Computed values

optB86b-vdW on r2SCAN geometries gives dissolved Zn in TaN (space group P-6m2) (rich limits set by the pure elements or spontaneous vacancies, ignoring other compounds) (remark: the same calculation in r2SCAN missed its lab check; may not be converged with the cell's size; this route is in doubt) an equilibrium activation energy for diffusion by the N vacancy mechanism, relative to its most stable site (Ta-rich limit) of 7.43 eV and an equilibrium activation energy for diffusion by the N vacancy mechanism, relative to its most stable site (N-rich limit) of 15.43 eV.